Simulation summary

[rev-vdW-DF2] clean Pd(111) single-crystal surface, ordered monolayer of the amine C12H27N (R-NH2 → RNH2*, R = dodecyl), surface density 4.36 molecules per nm², 2 in each cell (remark: r2SCAN+rVV10's magnetism here may be an artefact): tail gauche bond count = 0 per cell, mean number of surface anchoring bonds = 1 per molecule, average N–Pd bond length (molecule–surface) = 2.20 Å
[rev-vdW-DF2] bare β-Ga2O3(010), ordered monolayer of the amine C10H6F17N (R-NH2 → RNH2*, R = 1H,1H,2H,2H-perfluorodecyl), 2.91 molecules per nm², 2 per cell: tail gauche bond count = 1 per cell, mean number of surface anchoring bonds = 1 per molecule, average N–Ga bond length (molecule–surface) = 2.08 Å
[rev-vdW-DF2] pristine GaN(10-10), ordered monolayer of the carboxylic acid C11H5F17O2 (R-COOH → RCOO* + H*, R = 1H,1H,2H,2H-perfluorodecyl, H* on a surface anion), surface density 2.03 molecules per nm², 1 in each cell: tail gauche bond count = 0 per cell, mean number of surface anchoring bonds = 2 per molecule, average O–Ga bond length (molecule–surface) = 1.97 Å
[rev-vdW-DF2] clean Cu(100) single-crystal surface, ordered monolayer of the carboxylic acid C12H25NO2 (R-COOH → RCOO* + ½ H2, R = 11-aminoundecyl), surface density 5.26 molecules per nm², 2 in each cell: tail gauche bond count = 0 per cell, mean number of surface anchoring bonds = 2.5 per molecule, average O–Cu bond length (molecule–surface) = 2.03 Å
[rev-vdW-DF2] clean Ag(111) single-crystal surface, ordered monolayer of the phosphonic acid C12H27O3P (R-PO(OH)2 → RPO3* + H2, R = dodecyl), surface density 3.97 molecules per nm², 2 in each cell: tail gauche bond count = 0 per cell, mean number of surface anchoring bonds = 4.5 per molecule, average O–Ag bond length (molecule–surface) = 2.29 Å
[rev-vdW-DF2] clean Au(111) single-crystal surface, ordered monolayer of the phosphonic acid C4H11O3P (R-PO(OH)2 → RPO3* + H2, R = butyl), surface density 4.58 molecules per nm², 1 in each cell (remark: without the herringbone reconstruction): tail gauche bond count = 0 per cell, mean number of surface anchoring bonds = 3 per molecule, average O–Au bond length (molecule–surface) = 2.14 Å
[rev-vdW-DF2] bare Pt(111), ordered monolayer of the phosphonic acid C11H26NO3P (R-PO(OH)2 → RPO3H* + ½ H2, R = 11-aminoundecyl), 4.28 molecules per nm², 2 per cell: tail gauche bond count = 0 per cell, mean number of surface anchoring bonds = 2 per molecule, average O–Pt bond length (molecule–surface) = 2.16 Å
[rev-vdW-DF2] bare Co(0001), ordered monolayer of the phosphonic acid C18H39O3P (R-PO(OH)2 → RPO3H* + ½ H2, R = octadecyl), 3.17 molecules per nm², 1 per cell: tail gauche bond count = 0 per cell, mean number of surface anchoring bonds = 2 per molecule, average O–Co bond length (molecule–surface) = 1.99 Å
[rev-vdW-DF2] bare rutile TiO2(110), ordered monolayer of the phosphonic acid C11H23O3P (R-PO(OH)2 → RPO3H* + H*, R = undec-10-enyl, H* on a surface anion), 2.61 molecules per nm², 1 per cell (remark: sensitive to the slab's thickness): tail gauche bond count = 0 per cell, mean number of surface anchoring bonds = 2 per molecule, average O–Ti bond length (molecule–surface) = 2.04 Å
[rev-vdW-DF2] pristine TiN(100), ordered monolayer of the phosphonic acid C12H24F3O3P (R-PO(OH)2 → RPO3H* + ½ H2, R = 12,12,12-trifluorododecyl), surface density 3.2 molecules per nm², 2 in each cell: tail gauche bond count = 0 per cell, mean number of surface anchoring bonds = 2 per molecule, average O–Ti bond length (molecule–surface) = 2.09 Å